Relaxed structures from a DFT study of O on C's site at the C core of the basal 90° Shockley partial in SiC (P63mc)

They can include metastable forms and reference structures, such as a clean host or a free molecule. Learned potentials proposed many of the starting structures, and made any amorphous part.

The defect in the dipole's cell (C447OSi448), relaxed in r2SCAN:
896
Lattice="19.5304 -20.1947 -1.4829 17.7455 20.1947 1.5496 0 0 12.3107" pbc="T T T"
C 7.018 -2.958 -0.072
Si 5.322 -2.249 -0.074
C 19.098 -17.971 -0.026
Si 20.894 -17.345 -0.021
C 20.979 -15.451 -0.002
C 15.687 -15.425 -0.012
Si 17.46 -14.802 -0.004
Si 22.771 -14.825 0.007
C 17.498 -12.909 0.015
C 22.813 -12.92 0.028
Si 15.736 -12.277 0.014
Si 21.04 -12.286 0.024
Si 26.387 -12.315 0.048
C 10.429 -10.409 0.021
C 15.737 -10.398 0.031
C 21.053 -10.391 0.04
Si 13.965 -9.78 0.03
Si 19.274 -9.761 0.04
Si 24.62 -9.748 0.05
C 8.652 -7.937 0.006
C 13.946 -7.902 0.047
Si 10.421 -7.337 0.029
C 10.413 -5.479 0.046
C 31.814 -5.32 0.028
Si 6.942 -4.829 -0.027
Si 28.182 -4.577 0.035
C 33.736 -2.814 -0.004
C 28.172 -2.602 0
Si 31.968 -2.151 -0.021
C 26.399 -10.397 0.053
C 19.254 -7.866 0.056
C 24.618 -7.831 0.063
C 29.974 -7.829 0.051
Si 15.702 -7.262 0.055
Si 21.026 -7.231 0.063
Si 26.401 -7.178 0.065
C 15.653 -5.381 0.077
C 20.974 -5.34 0.082
C 26.387 -5.257 0.079
Si 12.148 -4.812 0.075
Si 17.399 -4.73 0.082
Si 22.742 -4.693 0.091
C 12.091 -2.934 0.118
C 17.284 -2.839 0.103
C 22.626 -2.799 0.12
Si 15.485 -2.222 0.105
Si 20.799 -2.187 0.112
Si 26.228 -2.074 0.13
C 15.24 -0.341 0.128
C 20.58 -0.304 0.13
Si 13.367 0.243 0.131
Si 18.772 0.32 0.116
Si 10.337 -2.374 0.159
Si 24.049 0.371 0.19
C 25.843 -0.219 0.297
C 9.798 -0.568 0.485
C 8.252 -0.557 1.163
C 29.62 -0.195 1.302
C 2.896 -0.317 1.445
Si 4.704 0.299 1.421
Si 31.41 0.385 1.426
Si 18.24 -17.334 1.514
C 23.649 -15.466 1.546
C 18.325 -15.442 1.532
Si 14.831 -14.777 1.53
Si 20.106 -14.812 1.539
C 14.855 -12.894 1.55
Si 13.09 -12.27 1.55
Si 7.769 -7.34 1.54
C 7.782 -5.483 1.526
C 4.432 -2.876 1.47
C 31 -2.76 1.531
Si 7.877 -2.386 1.468
Si 2.706 -2.213 1.47
Si 34.669 -2.187 1.53
Si 29.21 -2.051 1.5
C 34.876 -0.293 1.494
Si 36.678 0.332 1.511
C 4.911 2.19 1.461
C 31.584 2.275 1.499
Si 6.747 2.786 1.476
Si 33.357 2.881 1.515
Si 28.164 3.023 1.525
C 6.806 4.687 1.511
C 28.177 4.871 1.54
Si 29.946 5.453 1.539
C 12.205 9.771 1.547
Si 10.429 10.433 1.542
Si 15.775 10.402 1.548
C 15.801 12.306 1.53
C 21.105 12.289 1.537
Si 17.586 12.93 1.529
Si 22.877 12.898 1.54
Si 12.243 12.971 1.528
C 17.646 14.823 1.51
C 22.916 14.775 1.519
Si 14.1 15.482 1.505
Si 19.437 15.453 1.508
C 19.554 17.351 1.482
Si 17.809 17.995 1.479
C 20.15 -12.913 1.559
C 25.485 -12.941 1.583
Si 18.382 -12.284 1.558
Si 23.71 -12.293 1.572
C 13.087 -10.404 1.565
C 18.39 -10.396 1.574
C 23.725 -10.388 1.585
Si 11.313 -9.799 1.561
Si 16.616 -9.767 1.574
Si 21.943 -9.754 1.583
Si 27.292 -9.748 1.594
C 11.303 -7.934 1.568
C 16.593 -7.879 1.591
C 21.931 -7.851 1.599
C 27.298 -7.82 1.601
Si 13.059 -7.297 1.585
Si 18.357 -7.245 1.597
Si 23.71 -7.21 1.605
Si 29.081 -7.173 1.589
C 13.025 -5.425 1.608
C 18.302 -5.358 1.617
C 23.67 -5.311 1.624
C 29.095 -5.238 1.576
Si 9.545 -4.906 1.597
Si 14.759 -4.754 1.617
Si 20.06 -4.714 1.625
Si 30.926 -4.662 1.564
Si 25.449 -4.645 1.628
C 14.658 -2.863 1.645
C 19.941 -2.822 1.647
Si 18.132 -2.203 1.642
C 10.493 2.088 1.633
C 15.929 2.195 1.629
C 21.249 2.231 1.638
C 26.429 2.392 1.636
Si 12.292 2.758 1.624
Si 17.694 2.833 1.625
Si 22.986 2.879 1.64
C 12.23 4.662 1.593
C 17.61 4.722 1.603
C 22.92 4.764 1.607
Si 8.618 5.282 1.56
Si 14.014 5.321 1.593
Si 19.376 5.364 1.601
Si 24.662 5.436 1.594
C 8.633 7.214 1.552
C 13.988 7.231 1.574
C 19.338 7.258 1.58
C 24.643 7.307 1.576
C 29.953 7.323 1.558
Si 12.201 7.855 1.563
Si 17.556 7.876 1.574
Si 22.869 7.9 1.577
Si 28.179 7.927 1.561
C 17.55 9.768 1.555
C 22.859 9.774 1.562
Si 21.091 10.401 1.556
Si 26.399 10.391 1.565
C 9.554 -3.079 1.655
C 25.355 -2.745 1.665
Si 12.872 -2.263 1.662
Si 23.492 -2.156 1.663
C 12.556 -0.387 1.732
C 17.92 -0.318 1.653
C 23.223 -0.277 1.715
Si 16.098 0.302 1.652
Si 21.422 0.339 1.672
Si 10.692 0.195 1.863
Si 26.623 0.547 1.879
Si 7.476 0.209 2.788
Si 28.831 0.549 2.805
C 5.603 -0.356 2.912
C 7.007 -2.978 3.016
Si 5.329 -2.25 2.998
C 32.235 -0.264 2.98
Si 2.054 0.323 2.987
Si 34.033 0.348 3.027
C 7.671 2.11 2.99
C 2.228 2.215 3.001
C 29.006 2.396 3.042
Si 4.04 2.832 3.002
Si 30.765 2.944 3.046
Si 5.922 5.34 3.048
C 14.977 14.838 3.048
Si 16.78 15.463 3.046
C 16.895 17.362 3.023
C 19.096 -17.97 3.053
Si 20.892 -17.344 3.058
C 15.686 -15.425 3.065
C 20.978 -15.45 3.077
Si 17.46 -14.802 3.073
Si 22.77 -14.823 3.085
C 17.498 -12.909 3.093
C 22.812 -12.919 3.106
Si 15.736 -12.277 3.092
Si 21.04 -12.286 3.102
Si 26.387 -12.313 3.126
C 10.43 -10.41 3.098
C 15.737 -10.398 3.108
C 21.053 -10.391 3.118
C 26.4 -10.396 3.131
Si 13.965 -9.78 3.107
Si 19.274 -9.761 3.117
Si 24.62 -9.747 3.128
C 8.65 -7.944 3.085
C 13.945 -7.902 3.121
C 19.255 -7.865 3.133
C 24.618 -7.831 3.141
C 29.974 -7.828 3.128
Si 10.423 -7.352 3.11
Si 15.702 -7.262 3.13
Si 21.026 -7.231 3.14
Si 26.401 -7.178 3.143
C 10.417 -5.505 3.131
C 31.814 -5.32 3.106
Si 6.936 -4.848 3.055
Si 28.182 -4.576 3.113
C 33.736 -2.814 3.075
C 28.171 -2.602 3.078
Si 31.968 -2.151 3.057
C 34.201 2.238 3.052
Si 9.536 2.692 3.133
C 9.522 4.624 3.115
C 14.933 4.705 3.138
C 20.274 4.739 3.145
C 25.544 4.836 3.134
C 30.81 4.817 3.073
Si 11.317 5.29 3.124
Si 16.707 5.35 3.137
Si 22.029 5.385 3.141
Si 27.299 5.47 3.09
C 11.308 7.214 3.106
C 16.67 7.249 3.117
C 21.996 7.272 3.12
C 27.294 7.331 3.098
Si 9.529 7.861 3.092
Si 14.883 7.867 3.109
Si 20.219 7.885 3.116
Si 25.52 7.919 3.111
C 9.537 9.785 3.082
C 14.882 9.768 3.091
C 20.208 9.769 3.098
C 25.513 9.781 3.105
Si 13.104 10.411 3.084
Si 18.438 10.402 3.091
Si 23.739 10.393 3.099
C 13.127 12.324 3.069
C 18.459 12.299 3.072
C 23.742 12.267 3.083
Si 14.921 12.941 3.066
Si 20.236 12.92 3.072
C 20.291 14.808 3.052
Si 22.071 15.425 3.053
C 15.653 -5.379 3.151
C 20.974 -5.34 3.159
C 26.387 -5.257 3.156
Si 12.146 -4.82 3.151
Si 17.4 -4.73 3.158
Si 22.743 -4.693 3.168
C 12.088 -2.937 3.193
C 17.287 -2.838 3.179
C 22.627 -2.799 3.197
Si 10.325 -2.404 3.22
Si 15.491 -2.222 3.181
Si 20.8 -2.187 3.187
Si 26.228 -2.074 3.207
C 15.258 -0.338 3.203
C 20.582 -0.303 3.205
Si 13.428 0.273 3.233
Si 18.776 0.322 3.187
C 13.241 2.165 3.175
C 18.605 2.214 3.168
C 23.866 2.262 3.186
Si 15.017 2.812 3.164
Si 20.356 2.852 3.17
Si 25.568 2.974 3.173
Si 24.049 0.371 3.268
C 25.843 -0.219 3.375
C 9.897 -0.573 3.52
C 8.311 -0.552 4.213
C 29.62 -0.195 4.38
C 4.439 -2.871 4.548
Si 7.896 -2.384 4.533
Si 2.713 -2.212 4.546
C 2.928 -0.316 4.513
Si 4.758 0.296 4.477
Si 31.409 0.385 4.504
C 4.931 2.187 4.53
Si 6.772 2.77 4.536
C 17.995 19.891 4.538
Si 18.239 -17.333 4.592
C 23.651 -15.469 4.619
C 18.324 -15.441 4.61
Si 14.831 -14.777 4.607
Si 20.106 -14.811 4.617
C 14.856 -12.895 4.627
C 20.149 -12.913 4.637
Si 13.091 -12.271 4.627
Si 18.382 -12.284 4.635
Si 23.71 -12.293 4.649
C 13.089 -10.406 4.642
Si 11.315 -9.804 4.641
C 11.306 -7.942 4.65
Si 7.769 -7.344 4.619
C 7.784 -5.488 4.606
Si 30.926 -4.662 4.642
C 30.999 -2.76 4.609
Si 34.668 -2.187 4.609
Si 29.21 -2.051 4.578
C 34.875 -0.293 4.574
Si 36.676 0.333 4.591
C 31.583 2.275 4.577
Si 33.357 2.881 4.593
Si 28.164 3.023 4.602
C 6.815 4.678 4.582
C 28.177 4.871 4.618
Si 8.623 5.283 4.638
Si 29.946 5.452 4.616
C 8.634 7.216 4.632
C 29.953 7.322 4.636
Si 12.203 7.859 4.642
Si 28.18 7.926 4.638
C 12.206 9.773 4.626
C 17.551 9.769 4.634
C 22.858 9.771 4.641
Si 10.43 10.435 4.62
Si 15.776 10.404 4.627
Si 21.089 10.399 4.634
Si 26.398 10.387 4.643
C 15.801 12.306 4.608
C 21.101 12.286 4.615
Si 17.585 12.93 4.607
Si 22.873 12.891 4.618
Si 12.243 12.971 4.606
C 17.646 14.823 4.589
C 22.91 14.766 4.599
Si 14.1 15.482 4.583
Si 19.436 15.452 4.588
C 19.552 17.349 4.564
Si 17.808 17.994 4.56
C 25.485 -12.943 4.657
C 18.39 -10.396 4.652
C 23.726 -10.388 4.662
Si 16.616 -9.767 4.65
Si 21.943 -9.754 4.661
Si 27.292 -9.748 4.672
C 16.594 -7.879 4.666
C 21.931 -7.851 4.677
C 27.298 -7.819 4.678
Si 13.06 -7.301 4.662
Si 18.357 -7.245 4.674
Si 23.71 -7.209 4.683
Si 29.081 -7.173 4.666
C 13.029 -5.429 4.683
C 18.304 -5.358 4.692
C 23.67 -5.31 4.701
C 29.095 -5.237 4.654
Si 9.548 -4.917 4.671
Si 14.763 -4.757 4.693
Si 20.062 -4.715 4.701
Si 25.449 -4.645 4.706
C 9.563 -3.088 4.729
C 14.667 -2.865 4.719
C 19.945 -2.822 4.722
C 25.355 -2.745 4.743
Si 12.885 -2.265 4.732
Si 18.139 -2.204 4.716
Si 23.491 -2.156 4.741
C 17.936 -0.318 4.726
Si 16.128 0.306 4.726
Si 21.421 0.339 4.75
C 10.513 2.083 4.715
C 15.942 2.199 4.707
C 21.248 2.231 4.716
C 26.428 2.392 4.714
Si 12.309 2.767 4.706
Si 17.703 2.836 4.704
Si 22.986 2.879 4.718
C 12.236 4.668 4.671
C 17.615 4.725 4.681
C 22.92 4.764 4.685
Si 14.02 5.328 4.671
Si 19.379 5.366 4.68
Si 24.662 5.435 4.672
C 13.991 7.235 4.651
C 19.34 7.259 4.659
C 24.643 7.306 4.654
Si 17.558 7.878 4.653
Si 22.869 7.899 4.656
C 12.599 -0.38 4.806
C 23.222 -0.277 4.792
Si 10.727 0.187 4.936
Si 26.623 0.547 4.957
Si 7.512 0.213 5.876
Si 28.831 0.549 5.883
C 5.634 -0.354 5.988
C 19.098 -17.97 6.128
Si 20.895 -17.344 6.132
C 15.686 -15.425 6.143
Si 6.944 -4.838 6.132
C 7.027 -2.961 6.094
Si 5.342 -2.245 6.074
Si 31.967 -2.151 6.135
C 32.234 -0.264 6.057
Si 2.072 0.322 6.057
Si 34.031 0.348 6.105
C 7.685 2.108 6.065
C 2.234 2.215 6.074
C 34.201 2.239 6.13
C 29.006 2.396 6.12
Si 4.048 2.829 6.072
Si 30.765 2.944 6.123
Si 5.924 5.336 6.119
C 13.127 12.325 6.147
Si 14.921 12.941 6.145
C 14.977 14.838 6.126
C 20.292 14.809 6.131
Si 22.073 15.427 6.13
Si 16.78 15.463 6.124
C 16.895 17.361 6.102
C 20.979 -15.45 6.153
Si 17.46 -14.802 6.151
Si 22.771 -14.825 6.16
C 17.498 -12.909 6.171
C 22.813 -12.92 6.182
Si 15.736 -12.277 6.17
Si 21.04 -12.286 6.18
Si 26.387 -12.314 6.202
C 10.43 -10.41 6.178
C 15.738 -10.399 6.186
C 21.053 -10.391 6.196
C 26.399 -10.397 6.208
Si 13.966 -9.782 6.184
Si 19.274 -9.761 6.195
Si 24.62 -9.747 6.205
C 8.651 -7.942 6.165
C 13.948 -7.905 6.198
C 19.254 -7.866 6.211
C 24.618 -7.831 6.219
C 29.974 -7.828 6.206
Si 10.425 -7.354 6.189
Si 15.704 -7.264 6.207
Si 21.026 -7.232 6.218
Si 26.401 -7.178 6.221
C 10.422 -5.504 6.209
C 15.658 -5.382 6.226
C 20.974 -5.34 6.237
C 26.386 -5.257 6.234
C 31.814 -5.32 6.184
Si 12.154 -4.827 6.224
Si 17.405 -4.732 6.234
Si 22.743 -4.693 6.246
Si 28.182 -4.576 6.191
C 33.735 -2.814 6.152
C 28.171 -2.602 6.156
C 18.605 2.214 6.249
Si 9.548 2.68 6.21
Si 15.028 2.817 6.244
C 9.529 4.616 6.195
C 14.937 4.708 6.216
C 20.274 4.739 6.224
C 25.544 4.836 6.212
C 30.81 4.817 6.15
Si 11.32 5.29 6.202
Si 16.71 5.352 6.216
Si 22.029 5.384 6.22
Si 27.299 5.47 6.168
C 11.309 7.214 6.183
C 16.671 7.25 6.195
C 21.996 7.271 6.199
C 27.295 7.331 6.176
Si 9.53 7.863 6.169
Si 14.884 7.868 6.188
Si 20.219 7.885 6.195
Si 25.52 7.918 6.19
C 9.537 9.786 6.159
C 14.882 9.768 6.17
C 20.208 9.769 6.177
C 25.513 9.78 6.184
Si 13.105 10.412 6.163
Si 18.438 10.403 6.17
Si 23.739 10.391 6.178
C 18.459 12.299 6.15
C 23.742 12.265 6.161
Si 20.236 12.92 6.15
C 12.105 -2.944 6.26
C 17.298 -2.84 6.253
C 22.627 -2.799 6.275
Si 10.344 -2.413 6.276
Si 15.509 -2.225 6.253
Si 20.8 -2.187 6.266
Si 26.227 -2.074 6.285
C 15.3 -0.34 6.269
C 20.582 -0.304 6.284
Si 13.497 0.276 6.29
Si 18.776 0.321 6.269
Si 24.048 0.371 6.346
C 13.257 2.167 6.252
C 23.865 2.262 6.264
Si 20.356 2.852 6.25
Si 25.568 2.974 6.25
C 25.842 -0.219 6.453
C 9.939 -0.581 6.581
C 8.358 -0.532 7.319
C 29.619 -0.195 7.458
C 4.448 -2.866 7.624
Si 7.913 -2.36 7.616
Si 2.719 -2.21 7.622
C 2.937 -0.315 7.587
C 34.876 -0.293 7.649
Si 4.77 0.297 7.553
Si 31.409 0.386 7.582
C 4.932 2.188 7.602
Si 6.767 2.772 7.607
C 19.557 17.351 7.64
Si 17.811 17.995 7.636
C 18.005 19.891 7.611
Si 18.24 -17.333 7.669
C 23.652 -15.47 7.696
C 18.325 -15.442 7.687
Si 14.831 -14.777 7.685
Si 20.107 -14.812 7.694
C 14.856 -12.894 7.705
C 20.15 -12.913 7.714
C 25.486 -12.944 7.734
Si 13.091 -12.271 7.705
Si 18.382 -12.284 7.713
Si 23.711 -12.294 7.726
C 13.089 -10.404 7.72
C 18.39 -10.396 7.729
C 23.726 -10.389 7.74
Si 11.315 -9.802 7.72
Si 16.616 -9.768 7.729
Si 21.943 -9.755 7.739
Si 27.292 -9.749 7.75
C 11.306 -7.938 7.73
C 16.593 -7.879 7.745
Si 7.772 -7.333 7.698
Si 13.064 -7.304 7.739
Si 29.081 -7.173 7.744
C 7.789 -5.471 7.687
C 29.094 -5.238 7.732
Si 9.556 -4.91 7.747
Si 30.926 -4.662 7.719
C 30.999 -2.76 7.686
Si 34.669 -2.187 7.685
Si 29.209 -2.051 7.655
Si 36.679 0.333 7.664
C 31.583 2.275 7.655
Si 33.356 2.881 7.671
Si 28.164 3.023 7.68
C 6.814 4.679 7.654
C 12.236 4.662 7.748
C 28.177 4.872 7.696
Si 8.62 5.288 7.709
Si 14.02 5.323 7.75
Si 29.947 5.452 7.694
C 8.633 7.218 7.706
C 13.99 7.232 7.729
C 19.339 7.258 7.737
C 24.643 7.307 7.733
C 29.953 7.322 7.714
Si 12.202 7.857 7.721
Si 17.557 7.877 7.732
Si 22.869 7.899 7.735
Si 28.18 7.926 7.717
C 12.206 9.772 7.704
C 17.551 9.769 7.713
C 22.859 9.772 7.72
Si 10.43 10.435 7.698
Si 15.776 10.402 7.706
Si 21.09 10.401 7.713
Si 26.399 10.388 7.722
C 15.801 12.306 7.687
C 21.104 12.288 7.693
Si 17.586 12.93 7.686
Si 22.876 12.896 7.695
Si 12.243 12.971 7.684
C 17.647 14.823 7.667
C 22.917 14.774 7.677
Si 14.1 15.482 7.661
Si 19.438 15.453 7.665
C 21.931 -7.851 7.755
C 27.298 -7.82 7.756
Si 18.357 -7.246 7.752
Si 23.709 -7.21 7.761
C 13.038 -5.435 7.756
C 18.304 -5.359 7.772
C 23.669 -5.311 7.779
Si 14.773 -4.763 7.768
Si 20.061 -4.715 7.78
Si 25.449 -4.645 7.784
C 9.581 -3.072 7.798
C 14.69 -2.873 7.79
C 19.944 -2.823 7.802
C 25.355 -2.745 7.821
Si 12.922 -2.281 7.792
Si 18.138 -2.205 7.798
Si 23.491 -2.156 7.819
C 12.694 -0.392 7.83
C 17.933 -0.32 7.81
Si 16.121 0.301 7.817
Si 21.421 0.339 7.829
C 10.53 2.044 7.804
C 15.937 2.195 7.791
C 21.248 2.23 7.795
C 26.428 2.392 7.792
Si 12.322 2.762 7.79
Si 17.7 2.833 7.786
Si 22.986 2.879 7.797
C 17.612 4.723 7.76
C 22.92 4.764 7.763
Si 19.377 5.365 7.759
Si 24.662 5.435 7.75
C 23.221 -0.278 7.871
Si 10.914 0.167 7.888
Si 26.623 0.546 8.035
Si 7.521 0.232 9.022
Si 28.831 0.549 8.961
C 5.633 -0.348 9.072
C 32.235 -0.264 9.134
Si 2.066 0.323 9.127
C 7.667 2.128 9.137
C 2.234 2.214 9.149
Si 4.047 2.828 9.147
C 19.098 -17.971 9.206
Si 20.895 -17.345 9.209
C 20.98 -15.451 9.23
C 15.687 -15.425 9.221
Si 17.46 -14.802 9.229
Si 22.772 -14.826 9.238
C 17.499 -12.909 9.248
Si 15.736 -12.277 9.247
C 8.654 -7.936 9.241
Si 6.954 -4.809 9.216
C 7.045 -2.919 9.182
C 33.736 -2.814 9.229
C 28.171 -2.602 9.234
Si 5.344 -2.236 9.153
Si 31.967 -2.151 9.212
Si 34.033 0.348 9.182
C 34.202 2.239 9.207
C 29.006 2.396 9.197
Si 30.765 2.944 9.201
C 30.81 4.818 9.228
Si 5.925 5.335 9.195
Si 27.299 5.47 9.245
Si 9.529 7.859 9.246
C 9.537 9.784 9.237
C 14.88 9.764 9.248
Si 13.104 10.41 9.241
Si 18.439 10.403 9.248
C 13.127 12.324 9.225
C 18.462 12.3 9.228
C 23.746 12.272 9.239
Si 14.921 12.941 9.222
Si 20.239 12.923 9.228
C 14.977 14.838 9.203
C 20.297 14.812 9.209
Si 22.078 15.433 9.208
Si 16.78 15.464 9.201
C 16.895 17.362 9.178
C 22.813 -12.921 9.26
Si 21.041 -12.287 9.257
Si 26.387 -12.316 9.28
C 10.43 -10.409 9.255
C 15.738 -10.398 9.264
C 21.053 -10.392 9.273
C 26.4 -10.398 9.285
Si 13.965 -9.78 9.263
Si 19.274 -9.762 9.273
Si 24.62 -9.748 9.283
C 13.947 -7.903 9.279
C 19.254 -7.866 9.289
C 24.618 -7.831 9.296
C 29.974 -7.829 9.284
Si 10.426 -7.344 9.269
Si 15.704 -7.264 9.287
Si 21.026 -7.232 9.296
Si 26.401 -7.179 9.298
C 10.427 -5.488 9.288
C 15.656 -5.383 9.307
C 20.974 -5.34 9.316
C 26.386 -5.257 9.312
C 31.814 -5.32 9.261
Si 12.171 -4.835 9.299
Si 17.403 -4.732 9.315
Si 22.742 -4.693 9.324
Si 28.182 -4.577 9.268
C 12.144 -2.963 9.324
C 17.292 -2.841 9.335
Si 10.418 -2.443 9.306
Si 15.499 -2.228 9.344
Si 20.799 -2.188 9.345
O 10.396 -0.679 9.308
C 13.236 2.141 9.338
C 18.604 2.212 9.329
C 23.866 2.262 9.342
Si 9.514 2.695 9.269
Si 15.011 2.801 9.328
Si 20.355 2.851 9.328
Si 25.568 2.974 9.328
C 9.52 4.622 9.256
C 14.927 4.695 9.295
C 20.274 4.738 9.302
C 25.544 4.836 9.29
Si 11.313 5.281 9.279
Si 16.703 5.345 9.295
Si 22.029 5.385 9.298
C 11.308 7.208 9.26
C 16.667 7.245 9.273
C 21.996 7.272 9.277
C 27.295 7.332 9.254
Si 14.879 7.861 9.268
Si 20.219 7.885 9.273
Si 25.52 7.919 9.268
C 20.209 9.771 9.255
C 25.513 9.782 9.263
Si 23.741 10.396 9.256
C 22.626 -2.799 9.354
Si 26.227 -2.075 9.363
C 15.275 -0.346 9.361
C 20.58 -0.304 9.364
Si 13.434 0.241 9.42
Si 18.773 0.32 9.351
Si 24.048 0.371 9.424
C 25.842 -0.219 9.531
C 29.62 -0.195 10.536
C 8.193 -0.403 10.607
Si 4.735 0.297 10.63
Si 18.241 -17.334 10.746
C 4.441 -2.866 10.698
Si 7.907 -2.283 10.72
Si 2.712 -2.211 10.697
Si 29.21 -2.051 10.733
C 2.915 -0.316 10.66
C 34.876 -0.293 10.726
Si 36.678 0.332 10.741
Si 31.41 0.385 10.659
C 4.923 2.187 10.683
C 31.584 2.275 10.733
Si 6.758 2.776 10.696
Si 33.357 2.881 10.748
C 6.81 4.681 10.735
C 17.647 14.824 10.744
Si 14.1 15.483 10.738
Si 19.438 15.454 10.741
C 19.556 17.351 10.714
Si 17.81 17.995 10.711
C 18.002 19.891 10.684
C 23.65 -15.469 10.775
C 18.326 -15.442 10.765
Si 14.831 -14.777 10.763
Si 20.107 -14.813 10.772
C 14.856 -12.894 10.783
C 20.15 -12.914 10.792
C 25.485 -12.943 10.813
Si 13.091 -12.27 10.783
Si 18.383 -12.284 10.791
Si 23.71 -12.294 10.804
C 13.088 -10.404 10.798
C 18.39 -10.396 10.807
C 23.726 -10.389 10.818
Si 11.314 -9.8 10.797
Si 16.616 -9.767 10.807
Si 21.943 -9.755 10.816
Si 27.292 -9.749 10.827
C 11.305 -7.936 10.806
C 16.593 -7.879 10.824
C 21.931 -7.851 10.832
C 27.298 -7.821 10.834
Si 7.779 -7.323 10.774
Si 13.061 -7.299 10.821
Si 18.357 -7.245 10.831
Si 23.709 -7.21 10.838
Si 29.081 -7.173 10.822
C 7.802 -5.456 10.76
C 13.031 -5.429 10.845
C 29.095 -5.238 10.809
Si 9.561 -4.859 10.817
Si 30.926 -4.662 10.797
C 9.6 -2.976 10.846
C 31 -2.761 10.764
Si 34.669 -2.187 10.762
C 10.387 2.01 10.827
Si 28.164 3.023 10.758
C 12.205 4.621 10.824
C 17.61 4.721 10.837
C 22.92 4.764 10.841
C 28.177 4.872 10.773
Si 8.619 5.28 10.788
Si 14 5.301 10.827
Si 19.375 5.363 10.836
Si 24.662 5.436 10.828
Si 29.946 5.453 10.772
C 8.633 7.213 10.784
C 13.981 7.218 10.807
C 19.337 7.257 10.814
C 24.643 7.307 10.81
C 29.953 7.323 10.791
Si 12.199 7.853 10.798
Si 17.555 7.875 10.809
Si 22.869 7.901 10.812
Si 28.179 7.927 10.795
C 12.205 9.769 10.781
C 17.55 9.768 10.789
C 22.86 9.776 10.797
Si 10.43 10.433 10.775
Si 15.776 10.402 10.783
Si 21.092 10.404 10.79
Si 26.4 10.392 10.8
C 15.801 12.306 10.764
C 21.109 12.293 10.771
Si 17.586 12.93 10.763
Si 22.882 12.905 10.773
Si 12.243 12.971 10.761
C 22.926 14.787 10.754
C 18.302 -5.359 10.851
C 23.669 -5.311 10.857
Si 14.766 -4.759 10.851
Si 20.06 -4.715 10.858
Si 25.449 -4.646 10.862
C 14.668 -2.878 10.877
C 19.942 -2.823 10.881
C 25.355 -2.746 10.899
Si 12.885 -2.257 10.893
Si 18.133 -2.205 10.878
Si 23.491 -2.156 10.897
C 12.557 -0.432 10.934
C 17.924 -0.32 10.891
C 23.221 -0.278 10.949
Si 16.105 0.297 10.899
Si 21.421 0.339 10.907
C 15.933 2.191 10.868
C 21.249 2.23 10.872
C 26.429 2.392 10.869
Si 12.25 2.686 10.856
Si 17.696 2.831 10.863
Si 22.986 2.879 10.874
Si 10.08 0.11 10.992
Si 26.623 0.547 11.112
Si 28.832 0.549 12.039
Si 7.32 0.235 12.108
C 5.52 -0.352 12.183
C 32.236 -0.264 12.212
Si 2.06 0.321 12.211
C 2.231 2.213 12.229
Si 4.043 2.829 12.231
Si 34.033 0.348 12.259
C 7.621 2.121 12.253
C 34.202 2.238 12.285
C 29.006 2.396 12.275
Si 30.765 2.944 12.279
C 9.512 4.609 12.343
C 30.81 4.818 12.306
Si 5.923 5.337 12.277
Si 27.299 5.47 12.323
C 11.306 7.205 12.337
C 16.666 7.244 12.349
C 27.294 7.332 12.332
Si 9.529 7.858 12.324
Si 14.879 7.861 12.341
Si 20.219 7.885 12.35
Si 25.52 7.92 12.345
C 9.537 9.783 12.314
C 14.88 9.764 12.323
C 20.209 9.771 12.331
C 25.514 9.783 12.339
Si 13.104 10.41 12.317
Si 18.439 10.403 12.325
Si 23.743 10.399 12.333
C 13.127 12.323 12.302
C 18.461 12.3 12.305
C 23.751 12.278 12.316
Si 14.921 12.941 12.299
Si 20.238 12.923 12.305
C 14.977 14.838 12.281
C 20.294 14.812 12.285
Si 22.075 15.433 12.284
Si 16.78 15.464 12.278
C 16.895 17.362 12.255
C 13.215 2.143 12.404
C 18.604 2.213 12.404
C 23.867 2.262 12.419
Si 9.493 2.671 12.367
Si 14.997 2.797 12.395
Si 20.355 2.851 12.405
Si 25.569 2.974 12.406
C 14.923 4.693 12.371
C 20.274 4.738 12.379
C 25.544 4.836 12.367
Si 11.308 5.274 12.355
Si 16.7 5.343 12.369
Si 22.029 5.385 12.375
C 21.995 7.272 12.353
C 17.998 19.891 13.764
